First-principles data

tetragonal uranium nickel platinum silicide (U₂Ni₃PtSi₄) in No. 115 was studied in r2SCAN, where its shortest Ni–Si bond length equals 2.27 Å, its shortest Pt–Si bond length equals 2.42 Å and its shortest U–Si bond length equals 3.05 Å.
Within r2SCAN, orthorhombic hafnium silicide (Hf₂Si) in No. 62 is found to have a shortest Hf–Si bond length of 2.80 Å.
Within r2SCAN, VRh2Cu in Fm-3m is found to have a shortest Rh–Cu bond length of 2.56 Å and a shortest V–Rh bond length of 2.56 Å.
orthorhombic CuAu₁₄Al intermetallic in No. 38 was studied in r2SCAN, where its shortest Au–Al bond length equals 2.70 Å, its shortest Cu–Au bond length equals 2.71 Å and its smallest gold–gold separation d_min equals 2.84 Å.
Within r2SCAN, monoclinic ordered Sr₀.₅Ca₀.₅S₃ in No. 5 is found to have a smallest sulfur–sulfur separation d_min of 2.07 Å, a shortest Ca–S bond length of 2.82 Å and a shortest Sr–S bond length of 3.03 Å.
monoclinic La₄Cu₂In₅ intermetallic in No. 10 was studied in r2SCAN, where its smallest copper–copper separation d_min equals 2.64 Å, its shortest Cu–In bond length equals 2.98 Å, its smallest indium–indium separation d_min equals 3.03 Å and its shortest La–Cu bond length equals 3.07 Å.
Within r2SCAN, rhombohedral Nb₂Ru₃In₂ intermetallic in No. 166 is found to have a shortest Nb–Ru bond length of 2.55 Å and a shortest Ru–In bond length of 2.81 Å.
monoclinic thulium molybdenum oxide (TmMoO₄) in No. 15 was studied in r2SCAN+U, where its shortest Mo–O bond length equals 1.85 Å and its shortest Tm–O bond length equals 2.25 Å.
rhombohedral MnIO₂ in No. 166 was studied in r2SCAN+U, where its shortest I–O bond length equals 2.12 Å and its shortest Mn–O bond length equals 2.19 Å.
Within r2SCAN+rVV10, monoclinic C₁₂H₁₇N₃O₂S in No. 7 is found to have a shortest H–O bond length of 1.00 Å, a shortest H–N bond length of 1.02 Å, a shortest C–H bond length of 1.08 Å, a shortest C–N bond length of 1.28 Å, a shortest C–O bond length of 1.35 Å and a smallest carbon–carbon separation d_min of 1.38 Å.
CsMnICl2 in R-3m was studied in r2SCAN+U+rVV10, where its shortest Mn–Cl bond length equals 2.53 Å, its shortest Mn–I bond length equals 2.84 Å, its shortest Cs–Cl bond length equals 3.81 Å and its shortest Cs–I bond length equals 3.89 Å.
Within r2SCAN, Sc6Ni5Pd in Cmmm is found to have a shortest Sc–Ni bond length of 2.70 Å and a shortest Sc–Pd bond length of 2.77 Å.
trigonal barium palladium plutonium oxide (BaPdPuO₆) in No. 163 was studied in r2SCAN, where its shortest Pd–O bond length equals 2.01 Å, its shortest Pu–O bond length equals 2.06 Å and its shortest Ba–O bond length equals 2.67 Å.
Within r2SCAN, tetragonal vanadium copper silicide (VCuSi₂) in No. 129 is found to have a shortest Cu–Si bond length of 2.39 Å, a smallest silicon–silicon separation d_min of 2.45 Å and a shortest V–Si bond length of 2.53 Å.
Within r2SCAN+rVV10, monoclinic cesium lead protactinium sulfide (Cs₃Pb₂PaS₆) in No. 12 is found to have a shortest Pa–S bond length of 2.67 Å, a shortest Pb–S bond length of 2.97 Å and a shortest Cs–S bond length of 3.41 Å.
Within r2SCAN+rVV10, monoclinic yttrium arsenide (Y₆As₅) in No. 12 is found to have a shortest Y–As bond length of 2.83 Å.
monoclinic AcO₂H₂Br in No. 11 was studied in r2SCAN, where its shortest O–H bond length equals 0.97 Å, its shortest Ac–O bond length equals 2.54 Å and its shortest H–Br bond length equals 2.77 Å.
Within r2SCAN, tetragonal SrMg₁₁ intermetallic in No. 141 is found to have a smallest magnesium–magnesium separation d_min of 3.01 Å and a shortest Sr–Mg bond length of 3.84 Å.
Within r2SCAN, rhombohedral barium platinum sulfide (Ba₆PtS) in No. 148 is found to have a shortest Ba–Pt bond length of 3.16 Å and a shortest Ba–S bond length of 3.21 Å.
Within r2SCAN, NiPt in Pmc21 is found to have a shortest Ni–Pt bond length of 2.50 Å and a smallest nickel–nickel separation d_min of 2.53 Å.
monoclinic lithium manganese chromium oxide (Li₃Mn₂CrO₆) in No. 12 was studied in r2SCAN+U, where its shortest Mn–O bond length equals 1.89 Å, its shortest Cr–O bond length equals 1.96 Å and its shortest Li–O bond length equals 2.02 Å.
Within r2SCAN, trigonal Ba₁₀Sr₆Ca intermetallic in No. 162 is found to have a shortest Ba–Sr bond length of 4.14 Å, a smallest barium–barium separation d_min of 4.29 Å and a shortest Sr–Ca bond length of 4.37 Å.
Within r2SCAN, hexagonal CaPt₃Cu₂ intermetallic in No. 191 is found to have a shortest Pt–Cu bond length of 2.56 Å and a shortest Ca–Cu bond length of 3.09 Å.
Within r2SCAN+rVV10, orthorhombic cesium copper oxide (CsCuO) in No. 63 is found to have a shortest Cu–O bond length of 1.81 Å and a shortest Cs–O bond length of 3.03 Å.